First-principles data

DFT-PBEsol predicts that Ni2AgSn [Fm-3m] has a density of states at the Fermi level of 0.544 states/eV per atom and a mean Fermi velocity of 6.374 10⁵ m/s.